DFT results

Compound	Symmetry	Theory	Atomic volume [Å^3/atom]
LaAl4	I4/mmm	DFT-PBE	21.3